compound & space group & method & heat of formation [eV per atom] \\
\hline
FeO2 & P2/c & r2SCAN+U & -1.21 \\
HgTlF$_3$ & Pnma & r2SCAN & -1.73 \\